Simulation summary

Q: What does DFT (PBEsol) give for tetragonal Co4Pt3Pd (P4/mmm)?
A: The lattice constant a is 2.653 Å and the lattice constant c is 14.64 Å.

Q: What does DFT (PBEsol) give for Cd substituting for Au (7-fold site) in Au2SnBi2 (P-1) (1 in 12)?
A: The lattice constant a is 4.115 Å, the lattice constant b is 5.934 Å, the lattice constant c is 10.57 Å, the mean distance from the doped site to its 7 nearest neighbours is 3.065 Å and the change in volume per atom is -1.213 %.

Q: What does r2SCAN meta-GGA give for hexagonal CaYPd4In2 (P-6m2)?
A: The lattice constant a is 4.581 Å and the lattice constant c is 9.001 Å.

Q: What does DFT (PBEsol) give for the Al(Pt) defect in orthorhombic Y5Pt2Ag (Fmmm) (1 in 8)?
A: The lattice constant a is 11.01 Å, the lattice constant b is 11.02 Å, the lattice constant c is 12.97 Å, the mean distance from the doped site to its 9 nearest neighbours is 2.997 Å and the change in volume per atom is 0.661 %.

Q: What does HSE06 hybrid DFT give for Ge substituting for Bi in Bi2SiO5 (Cmc21) (1 in 8)?
A: The lattice constant a is 15.32 Å, the lattice constant b is 5.509 Å, the lattice constant c is 5.368 Å, the mean distance from the doped site to its 6 nearest neighbours is 2.234 Å and the change in volume per atom is 0.580 %.

Q: What does r2SCAN meta-GGA give for tetragonal La2Ir4ZnGe3 (P-4m2)?
A: The lattice constant a is 4.243 Å and the lattice constant c is 10.34 Å.

Task: estimate the r2SCAN+D3(BJ) result for monoclinic W2Mo3S4Se6 (Cm).
Answer: lattice constant a 12.96 Å, lattice constant b 3.250 Å and lattice constant c 14.60 Å

Q: What does HSE06 hybrid DFT give for MgHgZn2Se4 (I-42m)?
A: The lattice constant a is 5.843 Å, the lattice constant c is 11.89 Å, the density is 5.495 g/cm³, the mean distance to the nearest neighbour is 2.515 Å and the mean distance from Se to its 4 nearest neighbours is 2.547 Å.

Q: What does r2SCAN meta-GGA give for the Ge(Si) defect (site 1 of 3) in tetragonal La2Pt3AgSi4 (P-4m2) (25% Ge)?
A: The lattice constant a is 4.349 Å, the lattice constant c is 9.996 Å, the mean distance from the doped site to its 4 nearest neighbours is 2.486 Å and the change in volume per atom is 1.562 %.

Task: estimate the r2SCAN meta-GGA result for the Mg(Ca) defect in cubic CaRh2 (Fd-3m) (1 in 8).
Answer: lattice constant a 7.483 Å, mean distance from the doped site to its 16 nearest neighbours 3.068 Å and change in volume per atom -1.118 %

Task: estimate the r2SCAN+rVV10 result for the As(Te) defect (site 6 of 7) in monoclinic W4STe7 (Pm) (1 in 14).
Answer: lattice constant a 6.029 Å, lattice constant b 3.479 Å, lattice constant c 13.97 Å, mean distance from the doped site to its 3 nearest neighbours 2.558 Å and change in volume per atom -1.641 %

Q: What does DFT (PBEsol) give for tetragonal Fe6Co (I4/mmm)?
A: The lattice constant a is 2.795 Å, the lattice constant c is 19.62 Å, the density is 8.537 g/cm³, the mean distance to the nearest neighbour is 2.418 Å and the shortest distance between two atoms is 2.414 Å.